First-principles data

Compound & Space group & System & Method & Remark & Result \\
\hline
interstitial In near the interface of amorphous Al2O3 on amorphous InGaZn4O7 & - & 4.5 Å into the amorphous Al2O3 from interface 2, bonded to 6 O at charge +3, bonded to 1 Al + 1 O at charge +1 & HISS & one site in one model; one charge is only metastable; the same calculation in HSE06 missed its lab check & thermodynamic transition level ε(+3/+2) relative to the valence band maximum of amorphous InGaZn₄O₇ 4.30 eV; thermodynamic transition level ε(+3/+1) relative to the valence band maximum of amorphous InGaZn₄O₇ 3.74 eV \\
orthorhombic Pca2₁ ZrO₂ & - & clamped to the polar phase's (101) plane at -3% biaxial strain, in its own lowest orientation & PBEsol & not checked against measurements & ΔE relative to the polar Pca2_1 film 0.0 meV per formula unit \\
(111) CaF₂ surface & - & reaction Ca* + F* + SiI4(g) → CaI* + SiFI3(g) at a top Ca atom (originally bonded to 7 F), 1.52 nm² cell & rev-vdW-DF2//r2SCAN+rVV10 & not checked against measurements & reaction energy of ligand uptake -0.55 eV \\
Ru(0001) with a (2×2) O adlayer at quarter-monolayer coverage in hcp hollows & - & band of the skeletal bend at C bonded to three C and Pt (mixed with the skeletal bend at Pt bonded to seven C and two Ru; skeletal bend at CH bonded to two C and Pt; the lower in wavenumber of 2 such; one mode per cell) at the reacting site after the step Pt(MeCp)Me3 → Pt(MeCp)Me2* + Me*, 1.0 nm² cell & r2SCAN+rVV10 & the product may have lower forms & relative contribution of the named vibration to the band 43 % \\
α-quartz SiO₂(0001) with 9.7 geminal silanols per nm² plus 2.8 HF per nm² & - & one impact of a neutral 25 eV Ar atom, incident along the normal, aimed at a point 0.1 Å from the highest Si atom, on a line that passes 1.57 Å from H 1.6 Å above the top and 1.78 Å from O 1.6 Å above the top, slab at 0 K & PBEsol on r2SCAN geometries & not checked against measurements; one trajectory, not a mean & E(relaxed slab) + E(departed species at rest) − E(initial slab) − E(free projectile) 1.44 eV \\
otherwise clean GaAs(110), strained by +3.0% in its plane & - & reaction CH3* + H* → CH4(g) (recombinative desorption) at two bonded surface atoms (Ga-CH3 and As-H), 1.44 nm² cell & r2SCAN+rVV10 & not checked against measurements & ΔE to the non-interacting products (reaction energy) -0.08 eV; energy change of reaction up to the adsorbed products -0.27 eV; energy of desorption of the gaseous product 0.19 eV \\
RuAl (CsCl-type) Σ9[1-10](221) STGB with Ti on Ru sites & - & 3.75 solute atoms per nm² & LAK + Landauer transport & the same calculation in r2SCAN missed its lab check on pure metals' clean boundaries; may not be converged & solute-induced increase in specific grain boundary resistance 0.533 fΩ m²; resistance–area product (RA) 1.43 fΩ m²; mean probability of electron backscattering at the interface 66.4 %; Landauer G/A 0.4629 ×10¹⁵ S/m² \\
amorphous InGaZnO4 of low density (5.53 g/cm³) & - & O atom (neighbours Ga at 1.81 Å (which has 4 O), In at 2.11 Å (6 O), In at 2.34 Å (5 O); 3.36 Å from the defect) at an O vacancy (charge +2; the missing O was bonded to 1 Ga and 2 Zn; nearest metals Zn at 2.3 Å, Ga at 2.3 Å, Ga at 3.0 Å, Zn at 3.2 Å and Ga at 3.8 Å), 1 eV broadening, energy scale calibrated to ZnO's measured peak & LAK with a full core hole on r2SCAN geometries & such values missed their lab check; a learned potential made the glass; includes a lasting rearrangement of the glass & O K-edge XANES onset energy at σ = 0.25 Mb 531.47 eV; spectral centroid Ec of the oxygen K-edge absorption in the range 528 to 548 eV 538.29 eV; location of the 1st of 3 maxima in the O K-edge absorption cross-section 533.1 eV; hν at the 2nd of 3 O K-edge absorption maxima 536.1 eV; O K-edge absorption peak energy (3rd of 3 peaks) 543.7 eV \\
hydroxylated monoclinic HfO₂(-111) with 2.3 terminal and 2.3 bridging OH/nm² & - & reaction O-H* + O-Hf(OtBu)3* → (O)2Hf(OtBu)2* + tBuOH (later ligand exchange; following O-H* + Hf(OtBu)4 → O-Hf(OtBu)3* + tBuOH; the grafted Hf is bonded to two O of the surface), 1.31 nm² cell & ωB97M-V//r2SCAN+rVV10 & not checked against measurements; may be largely strain & energy change of reaction up to the adsorbed products 1.25 eV \\
zinc-blende InP & F-43m & Mg on In's site next to P on In's site, charge 0, spin 1/2, about C1 symmetry, nucleus: In with 4 P at 2.54 to 2.61 Å, 6.46 Å from the atom with the most spin & r2SCAN on HSE06 geometries & - & integrated spin magnetization in the atom's Voronoi volume 0.018 electrons \\
amorphous indium-zinc oxide (1:5 In:Zn) & - & Zn atom (bonded to 4 O; 3.21 Å from the defect) at interstitial H (charge -1; as a hydroxyl; nearest metals Zn at 2.5 Å, Zn at 2.5 Å, Zn at 2.6 Å, Zn at 2.7 Å and In at 2.9 Å) & r2SCAN & such values missed their lab check; a learned potential made the glass; it may ionize in a larger cell; metals trap two of the electrons, and in HSE06 such forms are almost never as stable as charge +1; includes a lasting rearrangement of the glass & zinc-67 quadrupolar coupling C_Q 7.9 MHz; η (EFG) 0.86 \\
alpha-Al₂O₃ & - & rhodium-on-aluminum substitution, charge -3, spin 1/2, about C1 symmetry, nucleus: Al with 3 O at 1.78 Å, 2.29 Å from the atom with the most spin & r2SCAN on HSE06 geometries & this charge is never the stable one & ²⁷Al nuclear quadrupole coupling constant (NQCC) 5.29 MHz; integrated spin magnetization in the atom's Voronoi volume -0.031 electrons \\